formula  case  functional  remark  isotropic ¹¹⁵In HFCC [MHz]  ¹¹⁵In hyperfine interaction along the principal axis of weakest coupling [MHz]  principal value of A(¹¹⁵In) with the second-largest magnitude [MHz]  ¹¹⁵In A-tensor principal value (largest by absolute value) [MHz]
amorphous InGaZnO4 of low density (5.24 g/cm³)  In atom (neighbours O at 2.10, 2.10, 2.16 and 2.60 Å; nearest metal Zn at 2.91 Å; 2.24 Å from the defect) with the most spin in its sphere at an O vacancy (charge +1; the missing O was bonded to 1 In and 2 Zn; nearest metals Zn at 1.7 Å, In at 2.2 Å, Zn at 2.3 Å, Zn at 3.7 Å and In at 4.0 Å)  r²SCAN  not checked against measurements; a learned potential made the glass; this method's Ga and In couplings were 30 to 70% too small in two measured radicals; the isotropic part lacks core polarization; this form is never the stable one in HSE06  2951  2866  2868  3121